Calculated properties

Compound	Space group	System	Functional	Remark	Electron affinity [eV]
monoclinic Bi2Sc2Sb2Te9	Cm	freestanding sheet, 2-layer-thick film	r2SCAN+D3(BJ)	-	4.19
rhombohedral magnesium mercury telluride (MgHg3Te4)	R3m	(11-20) surface, 9.2 Å slab	r2SCAN meta-GGA	-	4.06
ZrS2I2	-	Se_I in a sheet, 1 out of 12	r2SCAN+D3(BJ)	-	5.54
tetragonal Cs2GeCl5Br	I4mm	(100) surface, 3.7 Å slab	HSE06 hybrid DFT	-	3.67
tetragonal yttrium oxide chloride	-	(100) surface, 7.7 Å slab	HSE06@PBE	-	1.67
monoclinic zirconium titanium telluride (ZrTiTe3)	P21/m	(010) surface, 5.7 Å slab	r2SCAN meta-GGA	-	4.69
monoclinic potassium tetrafluoromanganate(III) (KMnF4)	P21/c	(010) surface, 7.7 Å slab	r2SCAN meta-GGA	-	3.97
monoclinic copper bismuth oxide (CuBiO3)	P21/c	(001) surface, 4.2 Å slab	r2SCAN+D3(BJ)-ATM	-	4.97
BeHg5Te6	Cm	(010) surface, 20.2 Å film	DFT-LDA	-	4.76
monoclinic Sn3Zr2S7Se3	Cm	freestanding sheet, 2-layer-thick film	HSE06+D3	-	5.17
rhombohedral Al3B2As5	R3m	(11-20) surface, 3.7 Å slab	HSE06 hybrid DFT	-	4.06
rhombohedral calcium mercury bromide (CaHgBr2)	R-3m	(11-20) surface, 18.7 Å slab	rev-vdW-DF2	doubtful: the result may owe much to the strain of another method's geometry	2.75
tetragonal lead tin selenide (Pb3SnSe4)	I4/mmm	(100) surface, 9.1 Å slab	DFT-LDA	-	4.10
orthorhombic CaNaClBr2	Cmcm	(100) surface, 8.2 Å slab	HSEsol	-	2.33
monoclinic lithium thallium bromide (Li3Tl2Br5)	C2/m	(010) surface, 8.3 Å slab	DFT-LDA	-	2.84
rhombohedral LaH2I	R-3m	freestanding sheet, 1-layer slab	optB88-vdW	-	3.82
monoclinic calcium sulfide (Ca6S5)	C2/m	(010) surface, 6.0 Å slab	WC	-	2.56
orthorhombic lithium superoxide (LiO2)	Pbca	(001) surface, 7.4 Å slab	DFT (PBEsol)	-	4.45
Ag3Te	Pm-3m	(311) surface, 7.7 Å film	r2SCAN+SOC	-	4.89
orthorhombic Cs3H2F	Immm	(001) surface, 6.5 Å slab	DFT (PBEsol)	-	0.99
monoclinic bismuth aluminum telluride (BiAlTe3)	P21/m	(010) surface, 12.4 Å slab	DFT (PBEsol)	-	4.17
CdZn2S3	Imm2	(100) surface, 9.7 Å film	HISS	-	3.42
orthorhombic Pb4S3Se	Pmmn	(100) surface, 4.2 Å slab	DFT (PBEsol)	-	3.18
AISe (AgInSe2)	-	thin (11-20)-oriented layer, ca. 9 Å thick, in the ordered crystal's own setting	r2SCAN meta-GGA	-	4.65
monoclinic ZnSr2PAs	P21/m	(100) surface, 14.1 Å slab	HSE06 hybrid DFT	-	2.29
orthorhombic cesium gallium hydride (CsGaH4)	Pnma	(100) surface, 9.9 Å slab	HSE06 hybrid DFT	-	1.05
monoclinic ZrBrCl	P21/m	freestanding sheet, 1-layer slab	r2SCAN+D3(BJ)	-	3.99
tetragonal barium titanium selenide (Ba2TiSe4)	I4/mmm	(100) surface, 12.3 Å slab	r2SCAN meta-GGA	doubtful: the cell's symmetry or starting geometry may have kept it from a lower structure	4.29
cubic yttrium iron fluoride (YFeF6)	Fm-3m	(001) surface, 8.2 Å slab	r2SCAN+rVV10	-	5.98
In2AlN3	P-3m1	(11-20) surface, 6.3 Å film	HISS	-	4.92
rhombohedral rubidium manganese mercury chloride (Rb2MnHgCl6)	R-3	(11-20) surface, 10.9 Å slab	HSE06 hybrid DFT	not the ground state	3.80
hafnium tin selenide (Hf2SnSe6)	-	V_Se^0 in a sheet, 36 atoms/cell	DFT (PBEsol)	-	5.31